DFT results

methylated a-SiO₂ (SiOCH model) with 2.8 Si-CH₃ and 1.4 OH per nm², reaction [CHO2]* + Ru(tmm)(CO)3 → [CHO2]Ru(tmm)(CO)2* + CO (Ru(tmm)(CO)3 = tricarbonyl(trimethylenemethane)ruthenium) at a full inhibitor layer of HCOOH (bound by HCOOH + OH* → CHO2* + H2O; 1.4 per nm²), less one molecule per cell,, supercell area 1.45 nm², p_gas = 10 Pa; transition-state theory on ωB97M-V//r2SCAN+rVV10 (remark: not checked against measurements; from a constrained structure, not a true saddle; one patch of a glass that a learned potential made; the slab may have a lower form; with estimated vibrations); log10 of the site-normalised net rate (s⁻¹) at 150 °C, parallel reactions not considered: -17.4; log10 of the site-normalised net rate (s⁻¹) at 250 °C, parallel reactions not considered: -14.2; log10 of the site-normalised net rate (s⁻¹) at 350 °C, parallel reactions not considered: -12.0